substitutional carbon defect (C_Si) near the SiO2-on-SiC interface (4H polytype, (1-100) plane), in 4H-SiC at 1.3 Å from interface 2, a (3C, 1O)-coordinated site by hybrid DFT (HSE06) (remark: one site in one model; one charge is only metastable; includes a wider rearrangement of the stack; its rebonding leaves an atom further out short of a bond; this method missed its lab check; includes rebonding) → vertical level above valence band of 4H-SiC (charge +2 to +1) 1.47 eV, relaxation energy after the vertical transition (charge +2 to +1) 2.51 eV, mass-weighted displacement ΔQ between the charge states (+2/+1) 7.2 amu^½ Å